First-principles data

PdFe5Pt (Cm)
functional: r2SCAN meta-GGA
remark: doubtful: it includes the strain energy of another functional's geometry
energy of mixing ΔE_mix (reference states: PdPt6 and PdFe6, both in space group C2/m): -87.84 meV per atom